DFT results

Ta3Ga2N [P4132], interstitial Co by DFT-r2SCAN → single-atom cobalt binding energy in the host -3.31 eV, volume occupied by a single inserted Co atom 14.1 Å3, net cell magnetic moment change ΔM for one added Co atom 0.00 μ_B
Ba2CaO3 [P-3m1], interstitial Co by DFT-r2SCAN (remark: may include the filling of a band) → single-atom cobalt binding energy in the host -2.97 eV
HfZr2N [Cmc21], interstitial Co by DFT-r2SCAN → single-atom cobalt binding energy in the host -0.92 eV, volume occupied by a single inserted Co atom 13.3 Å3, net cell magnetic moment change ΔM for one added Co atom 0.00 μ_B
Hf4AuC2N [R-3m, no. 166], Co(i) by DFT-r2SCAN → single-atom cobalt binding energy in the host -1.09 eV, volume occupied by a single inserted Co atom 9.3 Å3, net cell magnetic moment change ΔM for one added Co atom 1.58 μ_B
Ba3CaRu2O9 [P63/mmc], interstitial Co by DFT-r2SCAN → single-atom cobalt binding energy in the host -1.71 eV, volume occupied by a single inserted Co atom 16.3 Å3, net cell magnetic moment change ΔM for one added Co atom 1 μ_B
GaGe2Sb [I-42d], interstitial Co by r²SCAN+rVV10 → single-atom cobalt binding energy in the host -2.04 eV, volume occupied by a single inserted Co atom 8.5 Å3, net cell magnetic moment change ΔM for one added Co atom 1.09 μ_B
Nb5Ge [Cmmm, no. 65], Co(i) by DFT (LDA) → single-atom cobalt binding energy in the host -1.58 eV, volume occupied by a single inserted Co atom 13.8 Å3, net cell magnetic moment change ΔM for one added Co atom 0.00 μ_B
Hg2SnSiP4 [I-4, no. 82], Co(i) by DFT-r2SCAN (remark: may include the filling of a band) → single-atom cobalt binding energy in the host -1.73 eV
Zr2V2C3 [C2/m, no. 12], Co(i) by DFT-r2SCAN → single-atom cobalt binding energy in the host -2.44 eV, volume occupied by a single inserted Co atom 11.2 Å3, net cell magnetic moment change ΔM for one added Co atom 1.32 μ_B